{"compound": "Pd5YSb", "space_group": "P4/mmm", "method": "SevenNet-0 (machine-learned potential)", "lowest ω_opt(Γ) (< 0 if imaginary) [cm^-1]": 74.49}
{"compound": "PdNi3O4", "space_group": "Fmmm", "method": "PET-OMAD-S (machine-learned potential)", "bulk elastic modulus [GPa]": 188}
{"compound": "AlAu5", "space_group": "P-62m", "method": "DFT-r2SCAN", "theoretical E_gap [eV]": 0.00}
{"compound": "ScPt2Si2", "space_group": "I4/mmm", "system": "on the lattice of ScNi2Si2", "method": "HISS", "remark": "without LO-TO splitting", "ω_max(Γ) [cm^-1]": 776}
{"compound": "CoCrTa2", "space_group": "I4/mmm", "method": "PBEsol+DMFT", "largest long-lived d-shell local moment in the paramagnetic state [μ_B]": 0.705, "largest instantaneous d-shell magnetic moment [μ_B]": 1.775, "quasiparticle mass enhancement factor m*/m_b": 1.805}
{"compound": "Li3Nb3FeOs2Sn3", "space_group": "Imm2", "method": "mBEEF", "remark": "doubtful", "directionally averaged hole effective mass (harmonic mean) [mₑ]": 0.620}
{"compound": "Ni8PdCo3", "space_group": "C2/m", "method": "PET-OMat-S (machine-learned potential)", "atomic volume [Å³ per atom]": 11.2}
{"compound": "PbCdAg2Te4", "space_group": "I-42m", "method": "DFT-PBEsol", "C33 [GPa]": 49.95, "C44 [GPa]": 16.02, "polycrystalline Poisson's ratio ν (Hill average)": 0.382, "longitudinal wave velocity of the polycrystalline aggregate [km/s]": 2.981, "transverse sound velocity v_t of the polycrystalline aggregate [km/s]": 1.303, "θ_D from the mean sound velocity [K]": 135.7}